SrGeAs2 (I-42d); r2SCAN+rVV10; volume: 26.3 Å³/atom
tetragonal barium yttrium tantalate; r2SCAN; net moment: 0.00 μB/atom